Simulation summary

the reaction TiNF* + H* → TiN* + HF* on N/Ti-terminated TiN(100) was studied in harmonic transition-state theory on rev-vdW-DF2 (remark: this method missed its lab check on barriers; freeing the products takes more than this barrier; a reactant or product has no intact minimum), where its log10 of the forward rate constant in s⁻¹ (200 °C, per site at unit coverages) equals -7.9, its log10 of the forward rate constant in s⁻¹ (300 °C, per site at unit coverages) equals -4.2 and its log10 of the forward rate constant in s⁻¹ (400 °C, per site at unit coverages) equals -1.7.